First-principles data

At the BEEF-vdW level, In on the Ir site (InIr) (site 3 of 3) in WIr2Co in Amm2, #38 (on 1 of 16 sublattice sites) (remark: doubtful) shows a total spin moment m_s of the cell of 5.631 Bohr magnetons. According to r²SCAN, Cd on the Sc site (CdSc) (site 1 of 2) in MgSc2SnN4 in Pmm2, #25 (on 1 of 8 sublattice sites) (remark: doubtful: the moment doesn't fit the electron count, so bands are partly filled on this k-mesh) has a total spin moment m_s of the cell of 0.701 Bohr magnetons and a largest atomic spin magnetic moment of 0.162 Bohr magnetons. At the vdW-DF-cx level, Rb on the Ba site (RbBa) (6-fold site) in β-Ba2TiO4 (on 1 of 8 sublattice sites) shows a total spin moment m_s of the cell of 1 Bohr magnetons and a largest atomic spin magnetic moment of 0.394 Bohr magnetons. At the r2SCAN+rVV10 level, Hf on the Cu site (HfCu) in 3R-ScCuO2 (on 1 of 7 sublattice sites) shows a total spin moment m_s of the cell of 1 Bohr magnetons and a largest atomic spin magnetic moment of 0.193 Bohr magnetons. According to SOGGA, a neutral Sc vacancy (site 1 of 2) in La3ScO6 in R-3 (40-atom cell) has a total spin moment m_s of the cell of 3 Bohr magnetons and a largest atomic spin magnetic moment of 0.174 Bohr magnetons. At the r2SCAN+D3(BJ)-ATM level, Ga substituting for Zn (site 6 of 6) in CdZn3S2Te2 in Cm (1 in 12) (remark: doubtful: the moment doesn't fit the electron count, so bands are partly filled on this k-mesh) shows a total spin moment m_s of the cell of 0.556 Bohr magnetons and a largest atomic spin magnetic moment of 0.157 Bohr magnetons. According to r2SCAN+rVV10, a neutral O vacancy (VO) (site 5 of 7) in PbFe2P4O14 in P-1, #2 (periodic cell with 42 atoms) (remark: not the ground state) has a total spin moment m_s of the cell of 20 Bohr magnetons and a largest atomic spin magnetic moment of 4.126 Bohr magnetons. According to r2SCAN+rVV10, Re substituting for Sc in YScO3 in Pnma (1 in 8) has a total spin moment m_s of the cell of 2 Bohr magnetons and a largest atomic spin magnetic moment of 1.190 Bohr magnetons.